Computed values

r2SCAN run on P on the Si sublattice at the coincidence-site interface of B20 CoSi(001) and O-terminated α-quartz SiO2(0001), substituting on the most compressed Si site, one solute atom per 1.54 nm², matched at 8:7 surface cells, rotated by 0°, SiO2 strained by 2.9% and 1.8% (remark: not checked against measurements; an idealized interface, with no sites tried inside the SiO2; the partner has distorted; r2SCAN probably overstates its magnetism; the host has moments that may be an artifact; the interface was relaxed in a higher electronic state) finished: solute binding energy relative to a substitutional site in bulk CoSi, negative if bound = -0.42 eV
HSE06-D3(BJ)//r2SCAN+rVV10 run on α-Al2O3(0001) hydroxylated to 15.3 bridging OH/nm², reaction O-H* + O-Ta(OH)4* → (O)2Ta(OH)3* + H2O (condensation; following O-H* + TaCl5 → O-TaCl4* + HCl and then O-TaCl4* + H2O → O-TaCl3(OH)* + HCl and then O-TaCl3(OH)* + H2O → O-TaCl2(OH)2* + HCl and then O-TaCl2(OH)2* + H2O → O-TaCl(OH)3* + HCl and then O-TaCl(OH)3* + H2O → O-Ta(OH)4* + HCl; the grafted Ta is bonded to one O and two OH of the surface), 1.37 nm² cell finished: lowest unoccupied energy level of the product slab with respect to vacuum, without any gaseous by-product = -0.93 eV
HSE06 run on gallium vacancy near the heterointerface of pseudomorphic Al0.5Ga0.5N grown on GaN(0001), 1.6 Å into the GaN from interface 2, the N face, (000-1), of GaN against Al0.5Ga0.5N, at a site bonded to 4 N (remark: one site in one model; the defect moves or rebonds away from this site) finished: integrated spin density in charge state +2 = 1 μ_B, minimum N–N distance across the vacancy (q = +2) = 1.43 Å, largest local magnetic moment by Hirshfeld analysis, on N, charge state +2 = 0.59 μ_B
r2SCAN run on SiC (space group F-43m), Sc substituting for Si at the Si core of a 30° Shockley partial, Burgers vector 1/6⟨112⟩, line along ⟨110⟩, glide plane (111), core structure: glide set, with its core atoms paired along the line, one defect per 12.3 Å of line finished: nearest-neighbour distance of Sc in the bulk, charge state -1 = 2.10 Å, net charge on the scandium atom from Löwdin population analysis, for the bulk defect with total charge -1 = 1.04 e